Simulation summary

r2SCAN run on B_Si substitutional defect at the (114) symmetric [1-10]-tilt grain boundary in C11b WSi2, one impurity atom per 0.82 nm² (remark: not checked against measurements) finished: solute segregation energy to the energetically preferred site from a substitutional site in bulk WSi2 (negative if bound) = -1.26 eV